DFT results

drift-diffusion with the PBEsol/HSE06 barrier run on TiN-gated HfO2/SiO2 (t_HfO2 = 2.1 nm, t_SiO2 = 0.5 nm, Al ×1 and Zr ×2 in cap plane, VO ×3 in O plane, vacancy ×4 in contact plane, C ×1 in 2nd plane) finished: transistor threshold voltage VTH = 0.616 V, 2D carrier density in the channel = 1.43 10¹²/cm²